formula  symmetry  case  method  remark  result
amorphous Ga-Zn oxide (Ga:Zn = 1:2)  -  O atom (bonded to 1 Ga and 3 Zn; to 1 Ga and 2 Zn without the defect; 3.02 Å from the defect) at an O vacancy (charge 0; the missing O was bonded to 4 Zn; nearest metals Zn at 1.5 Å, Zn at 1.5 Å, Zn at 1.8 Å, Ga at 2.9 Å and Zn at 3.0 Å)  LAK on r²SCAN geometries  such values missed their lab check; a learned potential made the glass  ¹⁷O NMR quadrupolar coupling parameter C_Q 2.03 MHz
alpha-aluminium oxide  -  Fe-on-Al substitution, defect conc. 1E20/cm³, zero charge, 5 unpaired e⁻, directional avg.  HSE06 (partly with r²SCAN force constants) + T-matrix and Boltzmann transport  the same calculation in r2SCAN missed its lab check; leaves out scattering by the defect's spin or reorientation  lattice thermal conductivity κ$_L$ at 200 K 59.2 W/(m K); lattice thermal conductivity κ$_L$ at 400 K 23.6 W/(m K); lattice thermal conductivity κ$_L$ at 600 K 15.4 W/(m K)
B2 ScRu  Pm-3m  -  r²SCAN + spin-orbit coupling  not checked against measurements  ballistic-limit conductance per cross-sectional area, current crossing the (001) plane 1.03 ×10¹⁵ S/m²; ballistic-limit conductance per cross-sectional area, current crossing the (110) plane 1.15 ×10¹⁵ S/m²; ballistic-limit conductance per cross-sectional area, current crossing the (111) plane 1.20 ×10¹⁵ S/m²; orientation-averaged ballistic conductance per unit area 1.13 ×10¹⁵ S/m²
extra Ru atom in amorphous phosphosilicate with eight Si per P  -  total charge +1, E$_F$ halfway between the band edges, sample mean over cells with the metal at each cell's lowest-energy site  PBEsol on r²SCAN geometries  not checked against measurements; the glass is a bond-switching model  solution energy relative to bulk Ru 5.62 eV; solution energy relative to a free Ru atom -2.15 eV
first transition state encountered when aqueous F⁻ breaks the Si-O bond of Si(OSiH$_3$)$_3$-OSiH$_3$ (a cluster representing SiO$_2$)  -  3 further explicit waters, etchant at 1 mol/L, associative path; at this point: Si-F forms  ωB97M-V/SMD//B3LYP-D4  -  Wiberg bond index (WBI) for the Si-O bond to the departing group 0.67; intrinsic atomic orbital partial charge on the central silicon atom 1.89 e; IAO-derived partial atomic charge on the O being displaced -1.02 e; Wiberg bond index of the forming Si–F bond 0.16
Nb (niobium metal)  -  H$_{\mathrm{i}}$ diffusion, path: the lowest for long-range travel  r2SCAN  an unconfirmed saddle; the same calculation in PBEsol missed its lab check  migration volume (positive if pressure raises the barrier) 0.0 Å3; lowest slope of migration energy vs. tensile biaxial strain in the (110) plane among hop orientations -50 meV/%; strain derivative of the migration barrier for biaxial strain in the (110) plane (tensile positive), maximum over orientations 19 meV/%; min. dE_m/dε over orientations (uniaxial stress ∥ [100], tensile ε > 0) -40 meV/%; maximum strain derivative of the migration barrier over orientations, uniaxial stress along [100] (tensile strain positive) 20 meV/%
gas-phase ion-pair formation e⁻ + Ir(MeCp)(C2H4) → Ir(MeCp)⁻ + C2H4⁺ + e⁻  -  -  B2GP-PLYP-D3(BJ)//ωB97X-D3(BJ)  not checked against measurements  thermochemical threshold at 0 K 12.42 eV
O-transfer step from adsorbed HCOO to the Ru(10$\bar{1}$1) surface, HCOO* → HCO* + O*  -  -  optB88-vdW//rev-vdW-DF2  the same calculation in rev-vdW-DF2 missed its lab check  activation energy (E$_a$) relative to the adsorbed reactant state 0.83 eV
pristine monoclinic ZrO$_2$($\bar{1}$11)  -  surface O atom (bonded to 2 Zr, and to C of the adsorbate; level with the adsorbate-free surface's top heavy atom) beside intact adsorbed acetylacetone (enol), surface concentration Γ = 0.75 nm⁻²  r²SCAN ΔSCF on r²SCAN+rVV10 geometries  its lab check passed, but had no case like this; at best metastable, as a reacted form is lower  binding energy E$_b$ of the oxygen 1s level with respect to the vacuum level of the surface without adsorbates (calibrated to one measured line) 536.10 eV; O 1s chemical shift referenced to the substrate's own O 1s line 0.95 eV; O 1s CLS in the initial-state approximation, relative to the substrate peak 0.28 eV; final-state contribution to the O 1s core-level shift relative to the substrate peak 0.67 eV
dissociative ionization of gas-phase YCl$_3$(NH$_3$) by electron impact to give YCl$_2$(NH$_3$)⁺ + Cl + 2e⁻  -  -  CCSD(T)//ωB97X-D3(BJ)  not checked against measurements  thermochemical threshold at 0 K 11.31 eV
ZnF$_2$ (110)  -  reaction Zn* + 2 F* + 2 CH4(g) → Zn vacancy + Zn(CH3)2(g) + 2 HF(g) at a top Zn atom (originally bonded to 5 F), surface area of 1.65 nm² per cell  rev-vdW-DF2//r²SCAN+rVV10  r2SCAN+rVV10 missed its lab check on which materials etch  net reaction energy per atom removed 4.78 eV
NbSi$_2$ (niobium disilicide)  P6$_2$22  Si lattice sites left vacant at random, concentration 5% on the silicon sublattice, 3.2 per 100 sites overall  PBEsol  -  shortest Nb–Nb distance 3.16 Å; minimum Nb–Si nearest-neighbor distance 2.56 Å; shortest Si–Si distance 2.48 Å